Calculated properties

According to SCAN, a tellurium-for-antimony substitution in ordered GaSb0.75P0.25 in P-43m, No. 215 (16.7% Te-doped) (remark: doubtful) has an electronic DOS in a window of about ±0.4 eV centered on the Fermi energy of 0.196 states/eV per atom.
According to r²SCAN, a niobium-for-hafnium substitution (site 1 of 4) in Hf4 N6 Ti1 Zr1 in Cm, No. 8 (25% Nb-doped) has an electronic DOS in a window of about ±0.4 eV centered on the Fermi energy of 0.329 states/eV per atom.
At the TPSS level, a silicon-for-gallium substitution (next to 3 As and 1 Sb) in ordered GaAs0.5Sb0.5 in R3m, No. 160 (25% Si-doped) (remark: doubtful) shows an electronic DOS in a window of about ±0.4 eV centered on the Fermi energy of 0.156 states/eV per atom.
At the SCAN level, TaIrSi in Pnma shows an electronic DOS in a window of about ±0.4 eV centered on the Fermi energy of 0.272 states/eV per atom.
At the LDA level, PtBiTe in P213 shows an electronic DOS in a window of about ±0.4 eV centered on the Fermi energy of 0.460 states/eV per atom.
According to PBE, pentlandite-type FeCo8S8 has an electronic DOS in a window of about ±0.4 eV centered on the Fermi energy of 0.437 states/eV per atom.
At the PBEsol level, L10 PdAu in P4/mmm, No. 123 (remark: doubtful) shows an electronic DOS in a window of about ±0.4 eV centered on the Fermi energy of 0.712 states/eV per atom.
According to PBE+D3(BJ), a neutral Mo vacancy (site 1 of 3) in NbMo3S7Se in P3m1 (36-atom cell) has an electronic DOS in a window of about ±0.4 eV centered on the Fermi energy of 0.374 states/eV per atom.
According to PBEsol, a selenium-for-arsenic substitution (5-fold site) in As2 Ga1 In3 Sb2 in Pm, No. 6 (1-in-8 replacement) has an electronic DOS in a window of about ±0.4 eV centered on the Fermi energy of 0.384 states/eV per atom.
According to LDA, Ga substituting for In in CaIn2 in P63/mmc (under -2.4% of biaxial strain in the (0001) plane, 25% Ga) has an electronic DOS in a window of about ±0.4 eV centered on the Fermi energy of 0.180 states/eV per atom.
At the PBEsol level, Ge2 La2 Pt1 Zn1 in P-6m2, No. 187 shows an electronic DOS in a window of about ±0.4 eV centered on the Fermi energy of 0.642 states/eV per atom.
According to PBEsol, a zirconium-for-hafnium substitution in C15 HfZn2 (1-in-8 replacement) has an electronic DOS in a window of about ±0.4 eV centered on the Fermi energy of 0.915 states/eV per atom.